SrZnOSe [P63mc] by DFT-HSE06 => theoretical Eg (direct) 3.19 eV, theoretical energy gap including spin-orbit interaction 3.06 eV, theoretical minimum direct band gap with spin-orbit coupling 3.06 eV
AgBi₂SbS₅ [#36] by DFT-HSE06 => theoretical band gap 1.1 eV
La₃Fe₂N₆ [#139] by DFT-r2SCAN => net magnetization 0.0 μB per atom
SrPdBi [#109] by r²SCAN+rVV10 => intraband plasma frequency 3.49 eV, RMS Fermi velocity 5.97 ×10⁵ m/s, bulk resistivity × electron mean free path 24.4 ×10⁻¹⁶ Ω m², plasma frequency along the direction where it is lowest 3.16 eV, maximum Drude plasma frequency 3.65 eV, product of resistivity and electron mean free path along the most favourable axis 22.1 ×10⁻¹⁶ Ω m²
SmFe₄Al₈ [#139] by DFT-r2SCAN => bulk modulus K 114 GPa
Hg₃TaSe₂F₆ [#12] by r²SCAN+rVV10 => hole effective mass along the b axis 1.2 m₀, valence-band hole effective mass at an angle of 3° to the reciprocal axis a* 1.8 m₀, hole effective mass at 3° from the c axis 4.3 m₀
BaAg₂ZnGa [#44] by DFT-r2SCAN => real part of the dielectric function at 633 nm -11, imaginary relative permittivity (2nk) at 633 nm 17
Na2ZnHf2Se6 [C2/m] by r²SCAN+rVV10 => volume per atom 24 Å3/atom
K₃SeBrF₆ [#127] by r²SCAN with spin–orbit coupling => spin-splitting energy ΔE (VB) 0.00 meV, spin-splitting parameter α of the valence band 0.00 eV Å, conduction band spin-splitting energy 0.00 meV, coefficient α of the linear-in-k spin splitting in the conduction band 0.00 eV Å
Zr₂Fe [#62] by DFT-r2SCAN => formation energy per atom 0.1 eV/atom
K₂CuRhCl₆ [#225] by DFT-r2SCAN => electron effective mass 0.47 m₀
Ta₄BTe₅ [#12] by DFT-r2SCAN => theoretical band gap 0.0 eV
BaAgSnTe3 [P21/m] by r²SCAN+rVV10 => density of states at the Fermi level 0.41 per eV per atom
LiCe₂CuO₂Se₂ [#115] by DFT-r2SCAN => electron effective mass 2.20 m₀
LaCm₃O₄Br₄ [#38] by r²SCAN+rVV10 shifted to the HSE06 gap => static refractive index n(0) 2.08, ion-clamped dielectric constant 4.33, n(589 nm) 2.12, birefringence Δn at long wavelengths 0.059, optical anisotropy Δn (589 nm) 0.062, Abbe number 38
Ca₂Pd₄ZnSn₃ [#115] by DFT-r2SCAN => imaginary dielectric function ε2 (interband only) at 3 eV 5.3, imaginary dielectric function ε2 (interband only) at 5 eV 6.0